| compound | symmetry | case | method | remark | theoretical energy band gap [eV] |
|---|---|---|---|---|---|
| cubic MoCrMnAl | F$\bar{4}$3m, cubic | - | PBEsol+DMFT | - | 0.00 |
| CrRh$_{2}$ | - | (010)-cut slab, thickness ≈ 14 Å, indexed as {10-10} in the underlying hexagonal cell | HSE06 hybrid DFT | - | 0.00 |
| (010) monoclinic PtNiCu$_{6}$ surface | C2/m, monoclinic | 5.5 Å thick | SOGGA | - | 0.00 |
| rhombohedral Sr$_{2}$Ca$_{2}$Pt$_{2}$Pd | R3m, rhombohedral | - | SOGGA11 | - | 0.00 |
| Ta3Nb4Rh | P4/mmm | (110) surface, 11.5 Å film | optB88-vdW | - | 0.00 |
| NdNiSb2 | P4/nmm | - | PBEsol+DMFT | 4f levels left out | 0.00 |
| Tl2ReCl2Br4 | C2/m | (001) surface, 11.8 Å film | HSE06 hybrid DFT | not the ground state | 2.45 |
| Pd8SbSe2 | C2/m | (110) surface, 7.7 Å film | HISS | - | 0.00 |
| YCu4Zn2 | I4/mmm | (101) surface, 7.8 Å film | HISS | - | 0.00 |
| monoclinic La$_{2}$AgP$_{2}$O | C2/m, monoclinic | - | MS0 | - | 0.41 |
| (11$\bar{2}$0) trigonal Hf$_{4}$CN$_{3}$ surface | P$\bar{3}$m1, trigonal | 7.9 Å thick | HSE06 hybrid DFT | - | 0.00 |
| (11$\bar{2}$0) rhombohedral PrAlH$_{6}$ surface | R$\bar{3}$m, rhombohedral | 12.6 Å thick | HSE06 hybrid DFT | - | 3.15 |